Computed values

## Ti2GeO6 (space group C222, no. 21)
revTPSS results
remark: doubtful: the cell and its end members may not have kept one structure
energy of mixing from TiO2 and GeO2 in the P6222 structure: -20.30 meV/atom